DFT results

optB88-vdW//rev-vdW-DF2 predicts that Ir(EtCp)(cyclo[CCH2CH2CHCHCH2CH2CH]) adsorbed on Ir(100) (remark: the same calculation in rev-vdW-DF2 missed its lab check; an adsorbate's ring lies on the surface, and has nearly left its metal) has a formation energy referenced to solid Ir and gas-phase CH4 and H2 of 10.88 eV.